First-principles data

Al1 As1 In3 N2 P1 (#1) by HSE06 hybrid DFT → energy of mixing from In4N2PAs and Al4N2PAs in the I-4 structure -5.215 meV/atom